Computed values

Calculations on a gas-phase ligand-exchange intermediate (reactants Rh(CH₂CHCH₂)₃ + Al(C₂H₅)₃, products Rh(CH₂CHCH₂)₂(C₂H₅) + Al(CH₂CHCH₂)(C₂H₅)₂) (singlet, with both the old and the new bonds) with ωB97X-D3(BJ) yield a distance between the Rh and C atoms whose bond is broken in the reaction of 2.13 Å, a MBO of the Rh–C bond that breaks in the reaction of 1.58, a distance between the Al and C atoms whose bond is broken in the reaction of 2.17 Å, a MBO of the Al–C bond that breaks in the reaction of 0.50, a Rh–C distance (bond formed in the reaction) of 2.25 Å and a Mayer bond order of the Rh–C bond formed in the reaction of 0.54.